Simulation summary

When a 3-layer stack of GaSe in AbbA BccB AbbA stacking (bottom-up stacking notation, uppercase anions) is calculated with DFT-LDA (remark: not checked against measurements), the lattice constant (fixed at the lone layer's) is 3.706 Å, the electrostatic potential step (vacuum above minus below) is 0.0 mV and the out-of-plane 2D polarization (positive upward) is 0.000 pC/m.